DFT results

Within PET-MAD-S 1.6 (machine-learned potential), GeSe (F-43m) (remark: doubtful: it includes the strain energy of another functional's geometry) is found to have a total energy with respect to the Pmma structure of 347.2 meV atom⁻¹.